First-principles data

With r²SCAN, we obtain for ScRhIn2 in Cmcm, No. 63 an absorption of a small sphere in water (400 to 700 nm) of 13 μm²/μm³ and an absorption of a small sphere in water (700 to 1350 nm) of 5.7 μm²/μm³.
Calculations on CaAgGa in Imm2, No. 44 with r²SCAN yield an absorption of a small sphere in water (400 to 700 nm) of 20 μm²/μm³ and an absorption of a small sphere in water (700 to 1350 nm) of 4.3 μm²/μm³.
With r²SCAN, we obtain for IrSi4P4 in P1, No. 1 an absorption of a small sphere in water (400 to 700 nm) of 3.1 μm²/μm³ and an absorption of a small sphere in water (700 to 1350 nm) of 12 μm²/μm³.
With r²SCAN, we obtain for TaNi2B4 in Immm an absorption of a small sphere in water (400 to 700 nm) of 14 μm²/μm³ and an absorption of a small sphere in water (700 to 1350 nm) of 4.6 μm²/μm³.
Calculations on Mg2Pd2Au in Cmc21 with r²SCAN yield an absorption of a small sphere in water (400 to 700 nm) of 24 μm²/μm³ and an absorption of a small sphere in water (700 to 1350 nm) of 3.8 μm²/μm³.
Calculations on BiIn4SnS8 in R3m, No. 160 with r2SCAN+rVV10 yield an absorption of a small sphere in water (400 to 700 nm) of 5.2 μm²/μm³ and an absorption of a small sphere in water (700 to 1350 nm) of 2.4 μm²/μm³.
Calculations on BaCaMg2Au4 in R-3m, No. 166 with r²SCAN yield an absorption of a small sphere in water (400 to 700 nm) of 32 μm²/μm³ and an absorption of a small sphere in water (700 to 1350 nm) of 6.0 μm²/μm³.
With r²SCAN, we obtain for La3ThPa2N6 in C2/m, No. 12 an absorption of a small sphere in water (400 to 700 nm) of 25 μm²/μm³ and an absorption of a small sphere in water (700 to 1350 nm) of 12 μm²/μm³.